Simulation summary

When C14 ZrAl2 in P63/mmc is calculated with r2SCAN+rVV10//rev-vdW-DF2, the harmonic formation enthalpy at 298 K is -0.615 eV atom⁻¹.
We ran r2SCAN+rVV10//rev-vdW-DF2 on ZnCl2 in P42/nmc (remark: not checked against measurements; has imaginary modes) and found that its Δ_fH at T = 298 K, harmonic, referenced to Zn(s) + Cl2(g) at p(Cl2) = 1 bar is -1.412 eV atom⁻¹.
When V8N in P42/mnm is calculated with optB88-vdW//rev-vdW-DF2 (remark: not checked against measurements), the Δ_fH at T = 298 K, harmonic, referenced to V(s) + N2(g) at p(N2) = 1 bar is -0.362 eV atom⁻¹.
When NbZn16 in Cmcm is calculated with optB88-vdW//rev-vdW-DF2 (remark: not checked against measurements), the harmonic formation enthalpy at 298 K is -0.032 eV atom⁻¹.
When VP2 in C2/m is calculated with RPBE//rev-vdW-DF2 (remark: not checked against measurements), the harmonic formation enthalpy at 298 K relative to solid V and black P is -0.610 eV atom⁻¹.
When gamma-Nb4N3 is calculated with r2SCAN+rVV10//rev-vdW-DF2 (remark: not checked against measurements), the Δ_fH at T = 298 K, harmonic, referenced to Nb(s) + N2(g) at p(N2) = 1 bar is -1.201 eV atom⁻¹.
When Ta3I7 in Cmce is calculated with optB88-vdW//rev-vdW-DF2 (remark: not checked against measurements), the Δ_fH at T = 298 K, harmonic, referenced to Ta(s) + I2(g) at p(I2) = 1 bar is -0.783 eV atom⁻¹.
We ran r2SCAN+rVV10//rev-vdW-DF2 on RhZn13 in C2/m (remark: not checked against measurements) and found that its harmonic formation enthalpy at 298 K is -0.141 eV atom⁻¹.
We ran optB88-vdW//rev-vdW-DF2 on RuO2 in P42/mnm (remark: not checked against measurements; open d shells are described poorly without a U) and found that its Δ_fH at T = 298 K, harmonic, referenced to Ru(s) + O2(g) at p(O2) = 1 bar is -1.250 eV atom⁻¹.
When fluorite-type NbH2 in Fm-3m is calculated with rev-vdW-DF2 (remark: not checked against measurements), the Δ_fH at T = 298 K, harmonic, referenced to Nb(s) + H2(g) at p(H2) = 1 bar is -0.216 eV atom⁻¹.
When β-MoCl3 is calculated with r2SCAN+rVV10//rev-vdW-DF2 (remark: not checked against measurements; open d shells are described poorly without a U), the Δ_fH at T = 298 K, harmonic, referenced to Mo(s) + Cl2(g) at p(Cl2) = 1 bar is -1.239 eV atom⁻¹.
When IrO2 in P42/mnm is calculated with r2SCAN+rVV10//rev-vdW-DF2 (remark: not checked against measurements), the Δ_fH at T = 298 K, harmonic, referenced to Ir(s) + O2(g) at p(O2) = 1 bar is -0.974 eV atom⁻¹.
We ran RPBE//rev-vdW-DF2 on PtF5 in P21/c (remark: not checked against measurements; open d shells are described poorly without a U) and found that its Δ_fH at T = 298 K, harmonic, referenced to Pt(s) + F2(g) at p(F2) = 1 bar is -1.070 eV atom⁻¹.
When CoP2 in P21/c is calculated with optB88-vdW//rev-vdW-DF2 (remark: not checked against measurements), the harmonic formation enthalpy at 298 K relative to solid Co and black P is -0.539 eV atom⁻¹.
When NaCl-type RhH is calculated with RPBE//rev-vdW-DF2 (remark: not checked against measurements), the Δ_fH at T = 298 K, harmonic, referenced to Rh(s) + H2(g) at p(H2) = 1 bar is 0.085 eV atom⁻¹.
When ScB12 in Fm-3m is calculated with rev-vdW-DF2 (remark: not checked against measurements), the harmonic formation enthalpy at 298 K is -0.231 eV atom⁻¹.
When WB4 in P63/mmc is calculated with optB88-vdW//rev-vdW-DF2 (remark: not checked against measurements), the harmonic formation enthalpy at 298 K is -0.221 eV atom⁻¹.
We ran r2SCAN+rVV10//rev-vdW-DF2 on Nb3Si2 in P4/mbm and found that its harmonic formation enthalpy at 298 K is -0.719 eV atom⁻¹.
When NiAs-type VP in P63/mmc is calculated with RPBE//rev-vdW-DF2 (remark: not checked against measurements), the harmonic formation enthalpy at 298 K relative to solid V and black P is -0.812 eV atom⁻¹.
We ran rev-vdW-DF2 on Zr2Si in I4/mcm and found that its harmonic formation enthalpy at 298 K is -0.783 eV atom⁻¹.
We ran optB88-vdW//rev-vdW-DF2 on beta-SiB3 (remark: not checked against measurements) and found that its harmonic formation enthalpy at 298 K is -0.044 eV atom⁻¹.
We ran r2SCAN+rVV10//rev-vdW-DF2 on alpha-B6O (remark: not checked against measurements) and found that its Δ_fH at T = 298 K, harmonic, referenced to α-B + O2(g) at p(O2) = 1 bar is -0.750 eV atom⁻¹.
When tetragonal Ta5Si3 is calculated with optB88-vdW//rev-vdW-DF2, the harmonic formation enthalpy at 298 K is -0.515 eV atom⁻¹.
When cubic RuO4 is calculated with rev-vdW-DF2 (remark: not checked against measurements), the Δ_fH at T = 298 K, harmonic, referenced to Ru(s) + O2(g) at p(O2) = 1 bar is -0.728 eV atom⁻¹.
We ran RPBE//rev-vdW-DF2 on δ-Pd2Al3 (remark: counts from a falsely ferromagnetic state of an element) and found that its harmonic formation enthalpy at 298 K is -0.749 eV atom⁻¹.
We ran r2SCAN+rVV10//rev-vdW-DF2 on PdF4 in Fdd2 (remark: not checked against measurements; counts from a falsely ferromagnetic state of an element) and found that its Δ_fH at T = 298 K, harmonic, referenced to Pd(s) + F2(g) at p(F2) = 1 bar is -1.375 eV atom⁻¹.
When rock-salt HfN is calculated with r2SCAN+rVV10//rev-vdW-DF2 (remark: not checked against measurements), the Δ_fH at T = 298 K, harmonic, referenced to Hf(s) + N2(g) at p(N2) = 1 bar is -1.972 eV atom⁻¹.
When MoAl12 in Im-3 is calculated with optB88-vdW//rev-vdW-DF2, the harmonic formation enthalpy at 298 K is -0.137 eV atom⁻¹.